DFT results

1. NiCuAl$_{2}$ (Fm$\bar{3}$m, #225), (110) surface, 6.2 Å slab: DFT-PBEsol work function 4.81 eV